DFT results

As1 I6 Mg1 Rb1 (space group P312), Li_{Mg} | r²SCAN+rVV10 with HSE06 band edges (remark: further charges may be stable) | no. of unpaired electrons for defect charge 0: 1 | no. of unpaired electrons for defect charge -1: 0.00